Sc4AgCu [P4/mmm], Cd substituting for Cu, 1 in 4
functional: PBEsol
electronic density of states near the Fermi level (within about 0.4 eV): 1.317 states/eV per atom
degree of spin polarisation around E<sub>F</sub>: 5.75 %
largest on-site spin moment: 0.312 μ_B

Cu<sub>2</sub>In<sub>2</sub>Sb [C2/m, no. 12], Ni substitutional on Cu (NiCu), sublattice concentration 1/12
functional: PBEsol
electronic density of states near the Fermi level (within about 0.4 eV): 0.388 states/eV per atom

Sr2GeAsSb [P-1], Au substituting for Ge, 1 in 6
functional: HSE06
electronic density of states near the Fermi level (within about 0.4 eV): 0.139 states/eV per atom

Pt<sub>3</sub>AgZn<sub>2</sub> [P4/mmm, no. 123], neutral Ag on the Pt site (AgPt) (next to 4 Pt and 8 Zn), 24-atom supercell
functional: v2-sregTM
electronic density of states near the Fermi level (within about 0.4 eV): 0.278 states/eV per atom